Task: estimate the MACE-MPA-0 (machine-learned potential) result for ZrTiLiIn [P4mm].
Answer: bulk modulus 68 GPa

Task: estimate the r2SCAN result for beryllium sulfide (BeS) [P4<sub>2</sub>/mnm].
Answer: bulk modulus 90 GPa
In the lab, BeS (F-43m) shows a bulk modulus of 105 GPa.

Task: estimate the rVV10 result for SnBi4Se7 [P-3m1].
Answer: bulk modulus 40 GPa

Task: estimate the HISS result for KRbCrH<sub>5</sub> [Pmmm] (remark: not the ground state).
Answer: bulk modulus 21 GPa